r2SCAN predicts that CaSnGe in Cmcm, #63 has an electrons per atom (filled shells, Sn 5s) of 1.6, a band centre from the Fermi level (filled shells, Sn 5s) of -6.95 eV, an electrons per atom (filled shells, Sn 5p) of 2.7, a band centre from the Fermi level (filled shells, Sn 5p) of -2.75 eV, an electrons per atom (filled shells, Ge 4s) of 1.6 and a band centre from the Fermi level (filled shells, Ge 4s) of -8.45 eV.

r2SCAN predicts that Mo2Ni3Ge in P63/mmc has a plasma frequency of 1.95 eV, a rms Fermi velocity of 1.60 ×10⁵ m/s, a resistivity times mean free path of 22.6 ×10⁻¹⁶ Ω m², a lowest plasma frequency of 1.90 eV, a highest plasma frequency of 2.05 eV and a resistivity times mean free path along best axis of 22.3 ×10⁻¹⁶ Ω m².

r2SCAN gives Sr₂MgRhO₆ in I4/m, #87 a quadrupole coupling size (Mg) of 0.777 MHz, a highest NQR line (Mg) of 0.233 MHz, a field gradient Vzz (Rh) of 1.02 ×10²¹ V/m² and a field gradient's asymmetry (Rh) of 0.00.

r2SCAN+U gives WO(PO4) in C2/c a hole mass (at 10° from the normal to the bc plane) of 2.7 m_e, a hole mass (along b) of 7.1 m_e and a hole mass (at 10° from c) of 13 m_e.

r2SCAN+rVV10 predicts that ordered W₀.₂₅Mo₀.₇₅Se₂ in P6̄m2, #187 has a gap slope with pressure of -84.8 meV/GPa, a calculated gap slope with log volume of 3.29 eV, a calculated least direct gap slope with log volume of -1.31 eV and a hydrostatic bulk modulus of 38.8 GPa.

r2SCAN gives ordered Nb₃In₀.₅Ga₀.₅ in R3̄, #148 a density of 8.58 g/cm³.

r2SCAN gives LaMg₄In₁₅ in P4/mmm, #123 a calculated band gap of 0.0 eV.

r2SCAN shifted to the HSE06 gap predicts that ErSbO₄ in P2₁/c, #14 (remark: 4f levels left out) has an onset of direct absorption at 1 per μm of 4.48 eV, a calculated onset above band gap of 0.17 eV, an onset of direct absorption at 10 per μm of 5.21 eV, a direct absorption at 589 nm of 0.00 per μm and an efficiency of an ideal solar cell 0.5 μm thick by direct absorption of 0.0 %.

r2SCAN+rVV10 predicts that Nb₇Te₁₂ in C2/m, #12 has a calculated band gap of 0.0 eV.

r2SCAN predicts that Pd₆BBi₂ in Fm3̄m, #225 has a formation energy of -0.2 eV/atom.

r2SCAN+rVV10 gives C₁₅H₈O₇S in P1̄, #2 an electron mass (at 9° from the normal to the ab plane) of 1.3 m_e, an electron mass (at 11° from a) of 2.8 m_e and an electron mass (at 10° from the normal to the ac plane) of 10 m_e.

r2SCAN gives LaPt₃Al₆ in P2₁/m, #11 a states at Fermi level with spin-orbit coupling of 0.36 per eV per atom and a cohesive energy with spin-orbit coupling of 5.05 eV/atom.

r2SCAN gives Ca4YO(BO3)3 in Cm a gap slope with pressure of 52.7 meV/GPa, a calculated gap slope with log volume of -5.77 eV, a calculated least direct gap slope with log volume of -5.77 eV and a hydrostatic bulk modulus of 109 GPa.

r2SCAN+rVV10 gives C₇H₉AuN₄S₂ in P1̄, #2 an electron density of states mass of 4.8 m_e, an effective density of conduction states at 300 K of 2.6e+20 per cm³, a distance to the next conduction band of 0.01 eV, a hole mass of 0.72 m_e, a hole density of states mass of 1.9 m_e and an effective density of valence states at 300 K of 6.5e+19 per cm³.

r2SCAN+rVV10 gives Na₃AcS₃ in R3̄, #148 a distance to the next valence band of 0.00 eV.

r2SCAN predicts that FeAm₄OS₆ in P6₃mc, #186 has a nearest neighbours (Am–O) of 2.30 Å, a nearest neighbours (Fe–S) of 2.38 Å and a nearest neighbours (Am–S) of 2.75 Å.